Compound & Space group & Case & Theory & Remark & Result \\
\hline
Cs2RbLuH6 & Amm2, orthorhombic & - & HSE06 & - & computed least direct gap 3.51 eV; computed band gap with spin-orbit coupling 3.20 eV \\
RaRhCu & Imma, orthorhombic & - & PBEsol & - & density 10.80 g/cm³; energy above competing phases 116 meV/atom; states at Fermi level 0.44 per eV per atom \\
NaLiSiB3 & R-3m, rhombohedral & - & r2SCAN & - & energy of formation -0.18 eV/atom \\
NiIr3Zn4 & Im-3m, cubic & - & revTPSS & - & volume 13.0 Å³/atom \\
ZrFeSn & F-43m & - & r2SCAN & - & volume 20.6 Å³/atom \\
Cd3TeSe2 & P3m1, trigonal & - & r2SCAN+rVV10 & - & density 5.68 g/cm³; energy above competing phases 16 meV/atom; cohesive energy 2.62 eV/atom \\
Mg7Ge9O24 & P2, monoclinic & - & r2SCAN & - & computed band gap 1.92 eV \\
RbZr6O12 & R-3, rhombohedral & - & PBEsol & - & density 4.89 g/cm³; energy above competing phases 132 meV/atom; states at Fermi level 0.25 per eV per atom \\
BSb & P63mc & - & r2SCAN & - & energy of formation 0.31 eV/atom \\
LaTaON2 & Pna21 & (001) surface & r2SCAN & may be polar & surface energy 1.58 J/m2 \\
Cs3Ag2H4Br4F5 & P-42m, tetragonal & - & r2SCAN+rVV10 & - & energy of formation -1.67 eV/atom \\
AlGe8 & R-3m, rhombohedral & - & r2SCAN & - & density 4.92 g/cm³; energy above competing phases 42 meV/atom; cohesive energy 3.81 eV/atom; states at Fermi level 0.09 per eV per atom \\